A surface Ru atom (bonded to H and 9 Ru, and to Ru of the adsorbate; 1.2 Å below the adsorbate-free surface's top heavy atom) beside intact adsorbed (benzene)(1,3-cyclohexadiene)ruthenium on Ru(0001) surface with a 1/4 ML p(2×2) oxygen adlayer in hcp hollow sites (at a coverage of 0.99/nm²) was studied in r2SCAN on r2SCAN+rVV10 geometries (remark: partly dissociated, with a bond stretched by over 18%; at best metastable, as a reacted form is lower), where its Bader charge on Ru in the ground state equals -0.05 e and its atoms-in-molecules (AIM) charge on Ru with the core vacancy present and its charge counted equals -0.34 e.